Q: What does hybrid DFT (HSE06) give for trigonal Ga₂Ti₄GeC in No. 164 (periodic 1/1 multilayer) (remark: doubtful: it includes the strain energy of another functional's geometry)?
A: The ΔE_f is -0.60 eV per atom.

Q: What does PET-OMat-S (machine-learned potential) give for PtAuAl in Cmme (2 + 2 superlattice)?
A: The K_0 is 150 GPa.

Task: estimate the DFT (r2SCAN) result for Mg4Co2Zn3Cd3 in R-3m (2 + 2 superlattice) (remark: doubtful).
Answer: maximum local spin moment 1.853 Bohr magnetons

Q: What does LDA (VWN) give for Ir2TeSeF2 in P3m1 (2 + 2 superlattice)?
A: The calculated energy gap is 0.83 eV.

Task: estimate the DFT (r2SCAN) result for hexagonal MoNbB₄ in No. 191 (periodic 2/2 multilayer).
Answer: calculated energy gap 0.00 eV

Task: estimate the vdW-DF-cx result for Zr2Sn2S5Se2Te in P3m1 (2 + 2 superlattice).
Answer: electronic density of states near the Fermi level (within about 0.4 eV) 0.182 states/eV per atom

Q: What does PET-MAD-S 1.6 (machine-learned potential) give for tetragonal MoVTi₈ in No. 83 (periodic 1/1 multilayer)?
A: The volume per atom is 16.8 Å³/atom.

Task: estimate the PET-OMat-S (machine-learned potential) result for orthorhombic InNiCoSb in No. 31.
Answer: ΔE_f -0.07 eV per atom

Task: estimate the vdW-DF3-opt1 result for hcp Ta in P63/mmc.
Answer: electronic density of states near the Fermi level (within about 0.4 eV) 1.291 states/eV per atom

Q: What does PET-OMat-S (machine-learned potential) give for orthorhombic GaAlNi₂Pd₂Pt₂ in No. 47 (periodic 1/1 multilayer)?
A: The ΔE_f is -0.52 eV per atom.

Q: What does DFT (r2SCAN) give for monoclinic Ir₄WV in No. 13 (periodic 2/2 multilayer)?
A: The electronic density of states near the Fermi level (within about 0.4 eV) is 0.859 states/eV per atom.

Q: What does PET-OMat-S (machine-learned potential) give for trigonal Ga₂CuNi₃TiHf in No. 156 (periodic 1/1 multilayer)?
A: The Voigt–Reuss–Hill shear modulus is 59.13 GPa, the modulus of elasticity (Hill average) is 156.4 GPa, the elastic constant C11 is 237.9 GPa, the elastic constant C12 is 117.4 GPa, the elastic constant C13 is 93.84 GPa and the elastic constant C33 is 236.6 GPa.